Simulation summary

Calculations on an As atom (bonded to 3 H, and to Hf of the surface) of intact adsorbed AsH3 on clean m-HfO₂(001) (surface concentration Γ = 0.95 nm⁻²) with r2SCAN ΔSCF on r2SCAN+rVV10 geometries (remark: not checked against measurements; the surface is metastable, as it has a lower form) yield a shift in As 3d5/2 core ionisation energy relative to arsenic attached to 3 H in AsH₃ gas of -0.17 eV, an As 3d5/2 CLS in the initial-state approximation, relative to As bonded to 3 H in an isolated AsH₃ molecule of 1.50 eV and an electronic relaxation part of the arsenic 3d5/2 XPS shift, referenced to As attached to 3 H in AsH₃ vapour of -1.67 eV.